Calculated properties

## adsorbed CH3N(CH2)NH2 on Cu(111)
rev-vdW-DF2 results
net Bader charge on the adsorbate: -0.20 e
work function change on adsorption (one adsorbate per 0.9 nm²): -1.39 eV
highest harmonic wavenumber of the adsorbate: 3341 cm-1

## ZrCl4/fluorinated rutile-SnO2(110) (F_t 4.7 nm⁻², F_br 4.7 nm⁻²), coverage 0.78 × 10¹⁴ cm⁻², molecular state
r²SCAN+rVV10 results
remark: partly dissociated, with a bond stretched by over 18%; a bond of the surface opens
net Bader charge on the adsorbate: 0.21 e
vacuum level shift on adsorption: 0.11 eV